Computed values

We ran PBEsol on Rh_Ir in A15 IrV3 (sublattice concentration 1/8) and found that its energy of substitution is 0.66 eV.
We ran r²SCAN on V_O[0] (5-fold site) in Cd6O8Sn (Fm-3m, No. 225) (30-atom supercell, elemental reference states) and found that its E_f is 3.77 eV.
We ran r2SCAN+D3(BJ) on Nb_Se (site 1 of 2) in gamma-indium(II) selenide (R3m, No. 160) (sublattice concentration 1/14) and found that its net spin magnetisation per cell is 1 μ_B and its maximum site-projected spin moment is 1.055 μ_B.
We ran r2SCAN+D3(BJ) on CaZnAsCl (R-3m) and found that its electron effective mass is 0.17 m_e.